Computed values

crystal & symmetry & method & result \\
\hline
CsAgMnCl4 & P21/m, monoclinic & r2SCAN+U+rVV10 shifted to the HSE06 gap & RI at 589 nm (along b) 1.76; n(589 nm) at 37° from c 1.77; index of refraction at 51° to the a-axis for a wavelength of 589 nm 1.80 \\
KGaP4O12 & C2/m, monoclinic & r2SCAN shifted to the HSE06 gap & index of refraction at 38° to the a-axis for a wavelength of 589 nm 1.53; RI at 589 nm (along b) 1.53; n(589 nm) at 27° from c 1.54 \\